First-principles data

Within SevenNet-l3i5 (machine-learned potential), Nb<sub>2</sub>Mo<sub>5</sub> (space group I4/mmm) (ε_[110] = +1.6%, uniaxial) is found to have a volume of 16.6 Å³/atom.

Ni<sub>6</sub>Al<sub>5</sub>Ga (space group Cmmm) was studied in HSE06 hybrid DFT, where its volume equals 11.8 Å³/atom.

GaAlPAs (space group P3m1) was studied in PBEsol+D3(BJ), where its hole mass (harmonic mean over directions) equals 0.209 m_e.

Within rev-vdW-DF2, CsSrCO<sub>3</sub>F (space group P-6m2) (ε<sub>biax</sub> = -3% in the (11-20) plane, all other strains zero) is found to have a calculated band gap of 4.21 eV.